First-principles data

LDA predicts that ScNbCo4 in F-43m has an average volume per atom of 12 Å³ per atom.